First-principles data

We ran PBE on LaYLu2O6 [P-3m1, #164] and found that its theoretical density is 7.123 g/cm³, its mean nearest-neighbour (NN) spacing is 2.224 angstrom, its a-axis length is 3.750 angstrom, its c is 12.89 angstrom and its ⟨d⟩ from the Lu site to its 5 NNs is 2.177 angstrom.
We ran LDA on LiPd4Au2Cd [Pmmm, #47] and found that its theoretical density is 12.99 g/cm³, its mean nearest-neighbour (NN) spacing is 2.716 angstrom, its a-axis length is 2.839 angstrom, its unit cell dimension b is 5.603 angstrom, its c is 7.548 angstrom and its ⟨d⟩ from the Pd site to its 12 NNs is 2.771 angstrom.